## monoclinic Cs$_4$Cd$_2$SeS$_3$ (Cm, No. 8)
r²SCAN+D3(BJ)-ATM results
energy of mixing from Cs2CdS2 and Cs2CdSe2 in the Ibam structure: 1.630 meV/atom